DFT results

formula  space group  system  method  remark  result
NbTa2Si6  C222, orthorhombic  -  PBEsol  -  formation enthalpy -0.6 eV/atom
YKC4  C2/m, monoclinic  Hf-for-Y substitution (HfY), on 1 of 6 sublattice sites  PBE  -  ΔE_sub 1.2 eV
(1 0 0)-oriented t-hafnium dioxide surface  -  19.5 Å thick layer  PBE  -  ionization potential (IP) 5.7 eV
TiSiO4 (titanium orthosilicate)  Cmmm, orthorhombic  -  r2SCAN  -  computed band gap 1.5 eV
ordered Sn0.25Si0.75  P21/m, monoclinic  -  AM05  -  density of electronic states g(E) within roughly 0.4 eV on either side of the Fermi level 0.174 states/eV per atom
(11-20)-oriented α-molybdenum diboride surface  -  7.5 Å thick layer  r2SCAN  -  mean nearest-neighbor separation 1.938 Å; slab thickness between the outermost nuclei 6.155 Å; shortest interatomic distance d_min 1.683 Å
InScLi2O4  I-4m2, tetragonal  -  HSE06  -  computed band gap 4.5 eV
L21 Co2MnGe  -  -  vdW-DF-C09  doubtful: the average over energy may be far from the value at the Fermi level itself, and can even change the other way  spin polarization around the Fermi energy 52.18 %